DFT results

Q: What does r²SCAN+rVV10 give for the reaction Ta-N + H2 → Ta-H + H-N of one molecule with one Ta-N bond in Ta3N5 with an amorphous structure (product structure, from one representative bond of length 2.18 Å between the attacked Ta (bound to 6 N) and the departing N (bound to 3 Ta, at 92° and 95° to the bond)) (remark: a learned potential made the glass; other bonds change too; the attacked bond doesn't fully break)?
A: The distance of the departing nitrogen atom from the attacked tantalum atom is 2.15 angstrom, the r(Ta_attacked–H_mol) for the molecule's attacking atom is 1.92 angstrom, the internuclear distance r between the attacking and transferred H atoms of the molecule is 2.25 angstrom and the N···H distance (leaving atom to transferred atom) is 1.02 angstrom.